Q: What does PBEsol on HSE06 geometries give for boron substituting for hafnium in monoclinic HfO2 (space group P21/c) (charge 0, spin 1/2, about C1 symmetry, nucleus: Hf with 7 O at 2.03 to 2.20 Å, 2.18 Å from the atom with the most spin) (remark: the isotropic part lacks core polarization)?
A: The isotropic ¹⁷⁷Hf hyperfine coupling a is -17.9 MHz and the axial ¹⁷⁷Hf hyperfine coupling b (A∥ = a + 2b) is -0.62 MHz.